First-principles data

1. Hf2Mn3Ir (R-3m, rhombohedral), spins up-up-down: PBEsol magnetization M 0.25 μ_B/atom
2. Bi2Ir2O7 pyrochlore, -1.5% biaxial strain in the (111) plane: PET-OMAD-S (machine-learned potential) strain energy 6.061 meV/atom, mean in-plane stress (negative in compression) -5.276 GPa